Formula & Case & Method & Remark & Energy barrier [eV] & ΔE‡_rev (adsorbed products) [eV] & ΔE‡_overall, largest rise from any state to a subsequent one, desorption step included [eV] \\
\hline
α-cristobalite SiO2(101) with 4.9 single silanols per nm² & reaction O-H* + O-HfCl3* → (O)2HfCl2* + HCl (later ligand exchange; following O-H* + HfCl4 → O-HfCl3* + HCl; the grafted Hf is bonded to one O and one OH of the surface), 1.63 nm² cell & RPBE//r2SCAN+rVV10 & r2SCAN+rVV10 missed its lab check on barriers & 0.62 & 0.27 & 0.62 \\